First-principles data

Compound  Space group  Method  Remark  Result
monoclinic AgGe₃Te₄  Pm  Boltzmann equation in r2SCAN+rVV10  without scattering by electrons; metallic, and in good metals electrons carry most of the heat; the lattice part leaves out scattering by electrons, so may be too high  ratio of maximum to minimum directional lattice thermal conductivity at 300 K from the Boltzmann transport equation with the r2SCAN functional 1.62; smallest eigenvalue of the κL tensor at 300 K (r2SCAN-BTE) 1.08 W/(m K); direction-averaged lattice thermal conductivity κL at 300 K from dispersion-corrected r2SCAN 1.43 W/(m K)
Sm2Be2GeO7  P-421m  r2SCAN, static, by perturbation theory  -  static SHG d_max (parallel polarizations) 0.43 pm/V; powder average of the second-order non-linear coefficient d at zero frequency 0.31 pm/V
rhombohedral La₄Pt₃  R3̄c  r²SCAN  -  electron-phonon resistivity at 300 K 186.9 μΩ-cm
(111̄) monoclinic Mg₂Si₂AsP₃ surface  C2  r²SCAN  -  surface energy per unit area 0.86 J/m²